Simulation summary

Task: estimate the r2SCAN+U result for rhombohedral ZnWF6 (R-3, no. 148).
Answer: EFG V_zz (F) 11.1 ×10²¹ V/m² and asymmetry parameter η of the F EFG tensor 0.14

Q: What does r2SCAN give for tetragonal CrAl (P4/nmm, no. 129)?
A: The EFG V_zz (Cr) is -0.72 ×10²¹ V/m², the asymmetry parameter η of the Cr EFG tensor is 0.00, the Cr quadrupolar coupling magnitude is 2.61 MHz, the highest ν_NQR(Cr) is 1.30 MHz, the EFG V_zz (Al) is -0.56 ×10²¹ V/m² and the asymmetry parameter η of the Al EFG tensor is 0.00.